{"compound": "Hg2Zn3Se2Te3", "space_group": "Cm", "system": "neutral O interstitial, 30-atom cell, from the pure elements", "method": "GGA-PBEsol", "defect formation energy [eV]": -0.4}
{"compound": "Pt2GeSi", "space_group": "Pmc21", "system": "neutral Vac_Pt (site 2 of 4), 32-atom host supercell, chemical potentials taken from the elemental phases", "method": "r2SCAN meta-GGA", "defect formation energy [eV]": 1.4}
{"compound": "Mg3Y3PtGa2", "space_group": "P31m", "system": "neutral Y vacancy, 27-atom cell, from the pure elements", "method": "DFT-LDA", "remark": "doubtful: it includes the strain energy of another functional's geometry", "defect formation energy [eV]": 3.7}
{"compound": "ZrAgKF6", "space_group": "P312", "system": "neutral K_i, 27-atom host supercell, chemical potentials taken from the elemental phases", "method": "HSE06 hybrid DFT", "defect formation energy [eV]": -1.7}
{"compound": "Al2Ga3B3P8", "space_group": "P222", "system": "neutral Vac_B (site 3 of 3), 32-atom host supercell, chemical potentials taken from the elemental phases", "method": "HSE06 hybrid DFT", "remark": "doubtful: it includes the strain energy of another functional's geometry", "defect formation energy [eV]": 3.9}
{"compound": "Ga3In3SeTe5", "space_group": "Cm", "system": "neutral Ga_In (site 1 of 3), 36-atom host supercell, chemical potentials taken from the elemental phases", "method": "PET-MAD-S 1.6+D3(BJ) (machine-learned potential)", "defect formation energy [eV]": 0.1}
{"compound": "PdTe2", "space_group": "Pnma", "system": "neutral Vac_Te (site 2 of 2), 24-atom cell, Te-rich growth conditions", "method": "HSE06 hybrid DFT", "remark": "doubtful: it includes the strain energy of another functional's geometry", "defect formation energy [eV]": 1.1}
{"compound": "Nb7TaP8", "space_group": "Cmm2", "system": "neutral Ta_Nb (site 3 of 4), 32-atom host supercell, chemical potentials taken from the elemental phases", "method": "GGA-PBEsol", "defect formation energy [eV]": 0.1}
{"compound": "MgPtAl5", "space_group": "P4/mmm", "system": "neutral Al-on-Mg antisite, 28-atom cell, from the pure elements", "method": "r2SCAN meta-GGA", "defect formation energy [eV]": 0.4}
{"compound": "AlGa4Pd", "space_group": "I4/mcm", "system": "neutral Pd_Ga, 24-atom host supercell, chemical potentials taken from the elemental phases", "method": "r2SCAN meta-GGA", "defect formation energy [eV]": -0.7}
{"compound": "LaRu", "space_group": "P63/mmc", "system": "neutral C interstitial, 32-atom cell, from the pure elements", "method": "r²SCAN+rVV10", "remark": "doubtful", "defect formation energy [eV]": 0.8}
{"compound": "V2MnBaLi2O8", "space_group": "P-3", "system": "neutral vanadium on the Li site, 42-atom host supercell, chemical potentials taken from the elemental phases", "method": "GGA-PBEsol", "defect formation energy [eV]": 2.9}
{"compound": "Ga5In3Se5S3", "space_group": "P3m1", "system": "neutral S_Se (site 2 of 5), 64-atom host supercell, chemical potentials taken from the elemental phases", "method": "TM", "remark": "doubtful: it includes the strain energy of another functional's geometry", "defect formation energy [eV]": -0.1}
{"compound": "Zn8Ag4La", "space_group": "C2/m", "system": "neutral Zn_i, 26-atom host supercell, chemical potentials taken from the elemental phases", "method": "HSE06 hybrid DFT", "remark": "doubtful: it includes the strain energy of another functional's geometry", "defect formation energy [eV]": -0.3}
{"compound": "W2SSe3", "space_group": "Imm2", "system": "neutral Vac_Se (site 3 of 3), 24-atom host supercell, chemical potentials taken from the elemental phases", "method": "OFR2", "remark": "doubtful: it includes the strain energy of another functional's geometry", "defect formation energy [eV]": 3.0}
{"compound": "NbHf3C4", "space_group": "Cmmm", "system": "neutral C_i, 32-atom host supercell, chemical potentials taken from the elemental phases", "method": "r2SCAN meta-GGA", "defect formation energy [eV]": 4.6}
{"compound": "YGa6AlN8", "space_group": "P-42m", "system": "neutral Al-on-Ga antisite (site 2 of 3), 32-atom cell, from the pure elements", "method": "PET-MAD-S 1.6 (machine-learned potential)", "defect formation energy [eV]": -1.8}
{"compound": "TaPd9Ga2", "space_group": "P4/mmm", "system": "neutral Pd-on-Ga antisite, 48-atom cell, from the pure elements", "method": "HSE06 hybrid DFT", "remark": "doubtful: it includes the strain energy of another functional's geometry", "defect formation energy [eV]": 2.5}
{"compound": "Nb4AsP3", "space_group": "Pc", "system": "neutral Vac_Nb (next to 2 As and 4 P), 32-atom host supercell, chemical potentials taken from the elemental phases", "method": "PET-OMAD-S (machine-learned potential)", "defect formation energy [eV]": 3.4}
{"compound": "Al4GaIn2P7", "space_group": "Cm", "system": "neutral Vac_Al (site 4 of 4), 28-atom host supercell, chemical potentials taken from the elemental phases", "method": "HSE06 hybrid DFT", "remark": "doubtful: it includes the strain energy of another functional's geometry", "defect formation energy [eV]": 6.1}
{"compound": "SnMgK2Te4", "space_group": "I-42m", "system": "neutral Vac_K, 32-atom host supercell, chemical potentials taken from the elemental phases", "method": "DFT-LDA", "remark": "doubtful: it includes the strain energy of another functional's geometry", "defect formation energy [eV]": 3.1}
{"compound": "SnAl2Ag9", "space_group": "P4/mmm", "system": "neutral Sn_Al, 24-atom host supercell, chemical potentials taken from the elemental phases", "method": "r2SCAN meta-GGA", "defect formation energy [eV]": 0.4}
{"compound": "SnZrSr2O6", "space_group": "C2/m", "system": "neutral Vac_Sr, 30-atom host supercell, chemical potentials taken from the elemental phases", "method": "r²SCAN+D3(BJ)-ATM", "remark": "doubtful: it includes the strain energy of another functional's geometry", "defect formation energy [eV]": 10.1}
{"compound": "NbRhCo4", "space_group": "F-43m", "system": "neutral Rh-on-Nb antisite, 24-atom cell, from the pure elements", "method": "GGA-PBEsol", "defect formation energy [eV]": 1.7}